DFT results

| crystal | space group | case | theory | remark | result |
|---|---|---|---|---|---|
| NpP | Fm-3m | Hf substituting for Np, 1 in 16 | DFT-LDA | - | average DOS within approximately ±0.4 eV of the Fermi level 2.868 states/eV per atom; spin polarization near the Fermi level 80.21 %; total magnetic moment per cell 51.32 μB; maximum local spin moment 3.024 μB |
| Ge2SiC | R3m | - | GFN1-xTB (tight binding) | - | average DOS within approximately ±0.4 eV of the Fermi level 0.139 states/eV per atom |
| HfTi4C5 | I4/m | - | r2SCAN-L | - | average DOS within approximately ±0.4 eV of the Fermi level 0.149 states/eV per atom |
| AgSn2 | I4/mmm | Ga substituting for Sn, 1 in 18 | r2SCAN+SOC | - | average DOS within approximately ±0.4 eV of the Fermi level 0.368 states/eV per atom |
| Ti5Mo2C7 | R-3m | V substituting for Ti (site 1 of 3), 6.67% V | HSE06 hybrid DFT | doubtful: the cell isn't fully relaxed | average DOS within approximately ±0.4 eV of the Fermi level 0.191 states/eV per atom |
| La3Cu2Al3 | P2_1/m, no. 11 | - | sX-LDA | - | average DOS within approximately ±0.4 eV of the Fermi level 0.696 states/eV per atom |
| Ba2AgIn2 | C2/m | - | DFT-LDA | - | average DOS within approximately ±0.4 eV of the Fermi level 0.601 states/eV per atom |
| CaMnIn5 | P4/mmm, no. 123 | neutral v_In defect (12-fold site), supercell of 28 atoms | r2SCAN meta-GGA | - | average DOS within approximately ±0.4 eV of the Fermi level 0.420 states/eV per atom; total magnetic moment per cell 0.000 μB; maximum local spin moment 3.880 μB |
| Pt9CuZn2 | P4/mmm, no. 123 | Au_Zn defect, with 12.5% gold | HSE06 hybrid DFT | - | average DOS within approximately ±0.4 eV of the Fermi level 0.611 states/eV per atom |
| HgSnBi2 | Fm-3m, no. 225 | Al_Sn defect, site fraction 1/8 | HISS | - | average DOS within approximately ±0.4 eV of the Fermi level 0.527 states/eV per atom |
| ZrNb5N6 | P-6m2, no. 187 | neutral v_Nb defect (site 3 of 3), supercell of 48 atoms | HSE06 hybrid DFT | - | average DOS within approximately ±0.4 eV of the Fermi level 0.206 states/eV per atom |
| HfZrBr4Cl2 | C2, no. 5 | - | rev-vdW-DF2 | doubtful | average DOS within approximately ±0.4 eV of the Fermi level 0.593 states/eV per atom |
| Ba3Sr3Ca | P6_3/m, no. 176 | Na_Ca defect, with 25% sodium | HISS | - | average DOS within approximately ±0.4 eV of the Fermi level 1.204 states/eV per atom |
| Mo3VS7Te | Pm, no. 6 | Br_S defect (site 7 of 7), site fraction 1/14 | HSE06+D3(BJ) | - | average DOS within approximately ±0.4 eV of the Fermi level 0.167 states/eV per atom |
| TiSn3NbS10 | P3m1, no. 156 | neutral v_S defect (site 8 of 10), supercell of 45 atoms | rVV10 | - | average DOS within approximately ±0.4 eV of the Fermi level 0.340 states/eV per atom |
| V3W5 | Im-3m, no. 229 | - | r2SCAN+SOC | - | average DOS within approximately ±0.4 eV of the Fermi level 0.610 states/eV per atom |